First-principles data

We ran PBEsol on a neutral H interstitial in SnSi11 (P31m) (36-atom cell) and found that its largest atomic shift in the host crystal is 0.601 Å.
We ran r2SCAN on a neutral O interstitial in Nb4B2SnGe (P-6m2) (32-atom cell) and found that its largest atomic shift in the host crystal is 0.534 Å.
We ran r2SCAN on a Ne<sub>i</sub><sup>0</sup> center in La<sub>4</sub>BiAs<sub>2</sub> (P2<sub>1</sub>/m) (periodic cell with 28 atoms) and found that its largest atomic shift in the host crystal is 0.246 Å.
When a neutral F interstitial in HgZn3Te4 (Pmm2) (32-atom cell) is calculated with r2SCAN, the largest atomic shift in the host crystal is 0.460 Å.
We ran r2SCAN on a Pt<sub>i</sub><sup>0</sup> center in BaPtAl<sub>6</sub> (P4/mmm) (periodic cell with 32 atoms) and found that its largest atomic shift in the host crystal is 0.089 Å.
When a V<sub>Ba</sub><sup>0</sup> center (site 1 of 2) in Ba<sub>3</sub>Fe<sub>2</sub>BiO<sub>9</sub> (P-3m1) (periodic cell with 30 atoms) is calculated with r2SCAN, the largest atomic shift in the host crystal is 0.221 Å.
We ran r2SCAN on a neutral O interstitial in HfNb2B4 (Immm) (35-atom cell) and found that its largest atomic shift in the host crystal is 0.133 Å.
When a H<sub>i</sub><sup>0</sup> center in Hf<sub>3</sub>PdNiAuAl<sub>3</sub> (P3) (periodic cell with 27 atoms) is calculated with r2SCAN, the largest atomic shift in the host crystal is 0.100 Å.